Computed values

[PBEsol+D3(BJ)] α-Ga2O3 (remark: doubtful: it includes the strain energy of another functional's geometry): heat of formation = -2.0 eV atom⁻¹ [experiment: Ga2O3 (C2/m): formation enthalpy = -259.9 kcal/mol (298 K)]
[PBE+D3(BJ)] HfSTe [No. 156]: heat of formation = -1.2 eV atom⁻¹